First-principles data

Q: What does PBE give for ordered ZrSe₁.₂₅S₀.₇₅ (P1) (remark: doubtful: it includes the strain energy of another functional's geometry)?
A: The mixing enthalpy with respect to P21/c ZrS₂ and P21/c ZrSe₂ is 16.10 meV per atom.